DFT-r2SCAN predicts that an O atom (bonded to 3 In and 1 Zn at 1.98 to 2.52 Å) in amorphous ternary oxide containing indium and zinc in a mole ratio of 2 to 1 (pristine, quenched model 8) (remark: such values missed their lab check; a learned potential made the glass) has a quadrupole coupling C_Q of ¹⁷O of -2.95 MHz and a field-gradient asymmetry η of 0.25. rev-vdW-DF2 gives Al(CH3)3 adsorbed on Al/Ni-terminated NiAl(110) precovered with 2.1 PF3 per nm² (0.94 nm² cell) a shortest bond from adsorbate Al to surface Ni of 2.52 Å, a shortest bond from adsorbate Al to surface Al of 2.76 Å, a shortest bond from adsorbate C to surface Al of 2.16 Å and a longest Al-C bond length within the adsorbate of 2.25 Å.